With LAK on r²SCAN geometries, we obtain for an O atom (bonded to 2 In and 1 Ga; 2.90 Å from the defect) at an O vacancy holding one H (charge -1; as H on metal; the missing O was bonded to 3 In; nearest metals In at 1.4 Å, In at 2.2 Å, In at 2.6 Å, In at 3.6 Å and Ga at 3.8 Å) in In-Ga-Zn oxide (amorphous, 4:1:1 metal atomic ratio) (remark: such values missed their lab check; a learned potential made the glass; metals trap two of the electrons, and in HSE06 such forms are almost never as stable as charge +1; includes a lasting rearrangement of the glass) a ¹⁷O quadrupolar coupling constant C_Q of 5.27 MHz.

Calculations on an O atom (bonded to 2 Ga and 1 Zn; 2.92 Å from the defect) at an O vacancy (charge 0; the missing O was bonded to 3 Ga; nearest metals Ga at 1.4 Å, Ga at 1.5 Å, Ga at 2.8 Å, Ga at 3.4 Å and Ga at 3.6 Å) in amorphous GaZnO_x (Ga/Zn = 2/1) with r2SCAN (remark: such values missed their lab check; a learned potential made the glass; includes a lasting rearrangement of the glass) yield a ¹⁷O quadrupolar coupling constant C_Q of 5.75 MHz and an EFG asymmetry parameter η of 0.48.

With LAK on r²SCAN geometries, we obtain for an O atom (bonded to 3 In; 3.15 Å from the defect) at an O vacancy (charge +2; the missing O was bonded to 3 In; nearest metals In at 2.0 Å, In at 2.5 Å, In at 3.4 Å, In at 3.5 Å and In at 3.7 Å) in amorphous InZnO_x (In/Zn = 2/1) (remark: such values missed their lab check; a learned potential made the glass) a ¹⁷O quadrupolar coupling constant C_Q of 4.81 MHz.

With r2SCAN, we obtain for an O atom (bonded to 4 Zn; 2.90 Å from the defect) at interstitial H (charge -1; as H on metal; nearest metals Zn at 1.6 Å, Zn at 1.7 Å, In at 2.9 Å, In at 2.9 Å and Zn at 3.0 Å) in In-Ga-Zn oxide (amorphous, 1:1:4 metal atomic ratio) (remark: such values missed their lab check; a learned potential made the glass; usually not the lowest form at this charge) a ¹⁷O quadrupolar coupling constant C_Q of 1.98 MHz and an EFG asymmetry parameter η of 0.78.

Calculations on an O atom (bonded to 4 In at 2.14 to 2.21 Å) in amorphous In2O3 (defect-free, quenched sample 7) with r²SCAN with semicore states (remark: such values missed their lab check; a learned potential made the glass) yield a ¹⁷O quadrupolar coupling constant C_Q of 1.49 MHz.

With LAK on r²SCAN geometries, we obtain for an O atom (bonded to 1 In and 2 Ga; 3.29 Å from the defect) at an O vacancy holding one H (charge +1; as H on metal; the missing O was bonded to 2 In and 2 Ga; nearest metals In at 2.1 Å, Ga at 2.2 Å, Ga at 2.4 Å, In at 2.5 Å and Zn at 2.9 Å) in amorphous In-Ga-Zn oxide (In:Ga:Zn = 2:3:1) (remark: such values missed their lab check; a learned potential made the glass) a ¹⁷O quadrupolar coupling constant C_Q of 5.32 MHz.

With LAK on r²SCAN geometries, we obtain for an O atom (bonded to 1 In and 2 Ga; 2.84 Å from the defect) at interstitial H (charge +1; as a hydroxyl; nearest metals Ga at 2.4 Å, Ga at 2.5 Å, In at 3.0 Å, Ga at 3.2 Å and Ga at 3.3 Å) in amorphous In-Ga oxide (In:Ga = 1:2) (remark: such values missed their lab check; a learned potential made the glass; includes a lasting rearrangement of the glass) a ¹⁷O quadrupolar coupling constant C_Q of 5.13 MHz.

With LAK on r²SCAN geometries, we obtain for an O atom (bonded to 2 In and 1 Ga; 3.50 Å from the defect) at an O vacancy (charge +2; the missing O was bonded to 1 In and 2 Ga; nearest metals In at 2.3 Å, Ga at 2.3 Å, Ga at 2.4 Å, In at 2.9 Å and In at 3.4 Å) in amorphous In-Ga-Zn oxide (In:Ga:Zn = 3:2:1) (remark: such values missed their lab check; a learned potential made the glass; includes a lasting rearrangement of the glass) a ¹⁷O quadrupolar coupling constant C_Q of 4.02 MHz.

With LAK on r²SCAN geometries, we obtain for an O atom (bonded to 1 In and 2 Ga; 3.98 Å from the defect) at an O vacancy holding one H (charge -1; as H on metal; the missing O was bonded to 1 In and 2 Ga; nearest metals Ga at 1.3 Å, Ga at 2.0 Å, In at 2.2 Å, Ga at 3.5 Å and Ga at 3.6 Å) in amorphous InGaO_x (In/Ga = 1/5) (remark: such values missed their lab check; a learned potential made the glass; metals trap two of the electrons, and in HSE06 such forms are almost never as stable as charge +1) a ¹⁷O quadrupolar coupling constant C_Q of 4.84 MHz.

Calculations on an O atom (bonded to 2 In and 2 Zn; 2.47 Å from the defect) at an O vacancy holding one H (charge -1; as H on metal; the missing O was bonded to 2 In and 2 Zn; nearest metals Zn at 1.9 Å, In at 2.1 Å, Zn at 2.4 Å, In at 2.5 Å and Zn at 2.9 Å) in amorphous InZnO_x (In/Zn = 1/2) with HSE06 on r²SCAN geometries (remark: such values missed their lab check; a learned potential made the glass; it may ionize in a larger cell; metals trap two of the electrons, and in HSE06 such forms are almost never as stable as charge +1; includes a lasting rearrangement of the glass) yield a ¹⁷O quadrupolar coupling constant C_Q of -1.72 MHz.

With r2SCAN, we obtain for an O atom (bonded to 2 Ga and 2 Zn; 2.64 Å from the defect) at an O vacancy holding one H (charge +1; as H on metal; the missing O was bonded to 1 In, 1 Ga and 2 Zn; nearest metals Zn at 1.9 Å, Zn at 1.9 Å, In at 2.2 Å, Ga at 2.5 Å and Ga at 3.6 Å) in In-Ga-Zn oxide (amorphous, 1:4:1 metal atomic ratio) (remark: such values missed their lab check; a learned potential made the glass) a ¹⁷O quadrupolar coupling constant C_Q of 4.38 MHz and an EFG asymmetry parameter η of 0.33.

Calculations on an O atom (bonded to 2 In and 1 Zn; 3.30 Å from the defect) at interstitial H (charge +1; as a hydroxyl; nearest metals In at 2.6 Å, Ga at 2.7 Å, In at 2.7 Å, In at 2.8 Å and In at 2.8 Å) in In-Ga-Zn oxide (amorphous, 3:1:1 metal atomic ratio) with LAK on r²SCAN geometries (remark: such values missed their lab check; a learned potential made the glass) yield a ¹⁷O quadrupolar coupling constant C_Q of 5.35 MHz.